Computed values

ZnCu2SiO4 (C2/m) was studied in SevenNet-0+D3(BJ) (machine-learned potential), where its volume equals 11 Å3/atom.

In3AlAs4 (Amm2) was studied in DFT (PBEsol), where its volume equals 27 Å3/atom.

CuFrO2 (Cmcm) was studied in r2SCAN meta-GGA, where its volume equals 23 Å3/atom.

Within r²SCAN+D3(BJ), Sc2NO (C2/c) is found to have a volume of 11 Å3/atom.

HgCd5Te6 (C2) was studied in DFT (PBEsol), where its volume equals 34 Å3/atom.

Within DFT (PBEsol), Sr4SSe3 (Cmmm) is found to have a volume of 29 Å3/atom.

Sn2AuCo3 (P-3m1) was studied in DFT (PBEsol), where its volume equals 14 Å3/atom.

In2Ga6AsPBi6 (Imm2) was studied in PET-OMat-S (machine-learned potential), where its volume equals 32 Å3/atom.

Within PET-OMAD-S (machine-learned potential), Li5Sc3 (Cmmm) is found to have a volume of 21 Å3/atom.

Within r2SCAN meta-GGA, ZnMg2BeS4 (C2) is found to have a volume of 20 Å3/atom.

Cd2PdK2Cl8 (C2/m) was studied in DFT (PBEsol), where its volume equals 25 Å3/atom.

Within r2SCAN meta-GGA, Heusler SnPd2Hf is found to have a volume of 18 Å3/atom.

Within DFT (PBEsol), Bi2RaO6 (C2/m) is found to have a volume of 18 Å3/atom.

Fe2Co2Al (R-3m) was studied in DFT (PBEsol), where its volume equals 11 Å3/atom.

Al2CuNi2Ti (Amm2) was studied in EAM (force field), where its volume equals 14 Å3/atom.

W4Ti3 (Fmm2) was studied in EAM (force field), where its volume equals 17 Å3/atom.

Within PET-OMat-S (machine-learned potential), Ga2Fe6B (P-62m) is found to have a volume of 12 Å3/atom.

Within MACE-MPA-0 (machine-learned potential), NiPd2CoFeMn3 (C2/m) is found to have a volume of 14 Å3/atom.

Pt3Pd5Mo4 (C2) was studied in r2SCAN meta-GGA, where its volume equals 15 Å3/atom.

CrSc2F8 (C2/m) was studied in PET-OMat-S (machine-learned potential), where its volume equals 13 Å3/atom.

Within HSE06 hybrid DFT, SnZn2MgSe4 (I-42m) is found to have a volume of 27 Å3/atom.

TiZr3Lu4O14 (R-3m) was studied in r2SCAN meta-GGA, where its volume equals 12 Å3/atom.

Within r²SCAN+SOC, La2AsSe (I41/amd) is found to have a volume of 29 Å3/atom.

Within SevenNet-l3i5 (machine-learned potential), Rh3IrP8 (P1) is found to have a volume of 15 Å3/atom.